Computed values

1. Mg3Y3PtPd2 in P-62m, (10-10) surface, 6.3 Å film: MS-PBEl work function 3.0 eV
2. (1 1 0)-oriented Zr₂CrZn surface in P4/mmm, 6.9 Å film: r²SCAN work function 4.2 eV
3. (10-10)-oriented BaPt₂CuGa₄ surface in R-3m, 4.9 Å film: HSE06 work function 3.8 eV
4. (10-11)-oriented hexagonal zirconium(II) oxide surface, 10.4 Å film: PBEsol work function 3.2 eV
5. (1 1 0)-oriented Sc₂PdAg surface in P4/mmm, 14.1 Å film: r2SCAN+D3(BJ)-ATM work function 3.6 eV
6. (1 1 0)-oriented Zr₃Ga₇ surface in C2/m, 7.7 Å film: r²SCAN work function 4.0 eV
7. (11-20)-oriented Ru₂RhCo₃ surface in P3m1, 6.6 Å film: PBEsol work function 4.5 eV
8. (0 1 0)-oriented Au₃InSbBi surface in P2₁/m, 6.1 Å film: GAM work function 4.2 eV
9. (1 1 1)-oriented L12 NbRh₃ surface, 11.1 Å film: mBEEF work function 4.9 eV
10. Co3Ni in Pm-3m, (111) surface, 6.0 Å film: LDA work function 5.2 eV
11. (1 0 0)-oriented Ta₃NbV surface in C2/m, 13.2 Å film: PBEsol work function 3.8 eV
12. (1 0 0)-oriented Zr₄TaC₄ surface in I4/m, 14.5 Å film: vdW-DF3-opt2 work function 3.6 eV
13. (11-20)-oriented Ba₂MgAu surface in R3m, 9.5 Å film: HISS work function 2.7 eV
14. Y5S6 in C2/m, (010) surface, 5.8 Å film: r²SCAN work function 2.8 eV
15. (1 1 1)-oriented tantalum dihydride surface in Fm-3m, 10.4 Å film: TM work function 4.1 eV
16. (1 0 0)-oriented Ni₇As₂Te surface in I4/mmm, 7.6 Å film: r2SCAN+rVV10 work function 4.8 eV
17. (1 1 0)-oriented CaLa₅ surface in P4/mmm, 5.1 Å film: PBEsol work function 2.9 eV
18. ordered GaTe₀.₅S₀.₅, neutral Ga monovacancy (V_{Ga}) (next to 1 Ga and 3 S) in a sheet, 48-atom cell: r²SCAN (remark: doubtful) work function 5.2 eV
19. (10-10)-oriented LaAg₃In₂ surface in P6₃/mmc, 12.4 Å film: r²SCAN work function 4.3 eV
20. (0 1 0)-oriented Ge₃Se₄ surface in C2/m, 3.7 Å film: r2SCAN+SOC work function 5.0 eV
21. (1 1 0)-oriented UNi₂Sn surface in Fm-3m, 4.5 Å film: PBEsol+SOC work function 3.6 eV
22. Ta5Mo2 in I4/mmm, (100) surface, 8.1 Å film: r2SCAN+SOC work function 3.8 eV
23. (0 1 0)-oriented Co₂Hf₃Ge₄ surface in C2/m, 6.0 Å film: LDA work function 4.5 eV
24. (0 0 1)-oriented CaPd₄P₂ surface in P4₂/mnm, 3.7 Å film: r²SCAN work function 3.9 eV